Simulation summary

[DFT-r2SCAN] Rb2PO3 (#12): electron density-of-states effective mass = 0.93 m0, effective DOS Nc (T = 300 K) = 2.3e+19 cm^-3, energy separation between the two lowest conduction bands = 1.31 eV, effective mass of a hole (m*h) = 4.1 m0, hole DOS mass mdh = 9.1 m0, 300 K effective density of valence-band states NV = 6.9e+20 cm^-3
[r2SCAN+rVV10] Na2NbI6 (#148): electron density-of-states effective mass = 1.1 m0, effective DOS Nc (T = 300 K) = 3e+19 cm^-3, ΔE to next CB (same spin) = 0.08 eV, energy of the opposite-spin conduction band minimum above the CBM = 0.54 eV, effective mass of a hole (m*h) = 2.0 m0, hole DOS mass mdh = 1.9 m0
[DFT-r2SCAN] PuSbO5 (#15): electron density-of-states effective mass = 5.4 m0, effective DOS Nc (T = 300 K) = 3.1e+20 cm^-3, ΔE to next CB (same spin) = 0.00 eV, hole DOS mass mdh = 22 m0, 300 K effective density of valence-band states NV = 2.5e+21 cm^-3, ΔE to next VB (same spin) = 0.12 eV
[DFT-r2SCAN] Cs2PaUO6 (#225): electron density-of-states effective mass = 2.8 m0, effective DOS Nc (T = 300 K) = 1.2e+20 cm^-3, ΔE to next CB (same spin) = 0.00 eV, energy of the opposite-spin conduction band minimum above the CBM = 0.18 eV, hole DOS mass mdh = 32 m0, 300 K effective density of valence-band states NV = 4.5e+21 cm^-3
[DFT-r2SCAN] Cs3Cr2O8H (#12): electron density-of-states effective mass = 3.9 m0, effective DOS Nc (T = 300 K) = 1.9e+20 cm^-3, energy separation between the two lowest conduction bands = 0.22 eV, effective mass of a hole (m*h) = 12 m0, hole DOS mass mdh = 20 m0, 300 K effective density of valence-band states NV = 2.2e+21 cm^-3
[r2SCAN+U] BiCrTiO6 (#102): electron density-of-states effective mass = 1.4 m0, effective DOS Nc (T = 300 K) = 4.3e+19 cm^-3, ΔE to next CB (same spin) = 0.23 eV, effective mass of a hole (m*h) = 4.0 m0, hole DOS mass mdh = 5.4 m0, 300 K effective density of valence-band states NV = 3.2e+20 cm^-3
[r2SCAN+rVV10] Cs2CePuSe4 (#10): electron density-of-states effective mass = 11 m0, effective DOS Nc (T = 300 K) = 9.7e+20 cm^-3, ΔE to next CB (same spin) = 0.02 eV, hole DOS mass mdh = 21 m0, 300 K effective density of valence-band states NV = 2.4e+21 cm^-3, ΔE to next VB (same spin) = 0.02 eV
[DFT-r2SCAN] CdZnO2 (R3m): electron density-of-states effective mass = 0.10 m0, effective DOS Nc (T = 300 K) = 8.3e+17 cm^-3, energy separation between the two lowest conduction bands = 4.90 eV, effective mass of a hole (m*h) = 1.6 m0, hole DOS mass mdh = 3.3 m0, 300 K effective density of valence-band states NV = 1.5e+20 cm^-3
[r2SCAN+rVV10] Cs2CaPuBr6 (#225): electron density-of-states effective mass = 0.23 m0, effective DOS Nc (T = 300 K) = 2.8e+18 cm^-3, ΔE to next CB (same spin) = 0.06 eV, energy of the opposite-spin conduction band minimum above the CBM = 0.11 eV, effective mass of a hole (m*h) = 47 m0, hole DOS mass mdh = 22 m0
[DFT-r2SCAN] GdErAg2S4 (#35): electron density-of-states effective mass = 0.56 m0, effective DOS Nc (T = 300 K) = 1.1e+19 cm^-3, ΔE to next CB (same spin) = 0.17 eV, effective mass of a hole (m*h) = 0.72 m0, hole DOS mass mdh = 0.70 m0, 300 K effective density of valence-band states NV = 1.5e+19 cm^-3
[r2SCAN+rVV10] LaIn3Se6 (#11): electron density-of-states effective mass = 0.13 m0, effective DOS Nc (T = 300 K) = 1.2e+18 cm^-3, energy separation between the two lowest conduction bands = 0.48 eV, effective mass of a hole (m*h) = 1.1 m0, hole DOS mass mdh = 2.3 m0, 300 K effective density of valence-band states NV = 8.7e+19 cm^-3
[r2SCAN+rVV10] zinc-blende magnesium selenide (#216): electron density-of-states effective mass = 0.22 m0, effective DOS Nc (T = 300 K) = 2.5e+18 cm^-3, energy separation between the two lowest conduction bands = 4.31 eV, effective mass of a hole (m*h) = 1.3 m0, hole DOS mass mdh = 4.9 m0, 300 K effective density of valence-band states NV = 2.7e+20 cm^-3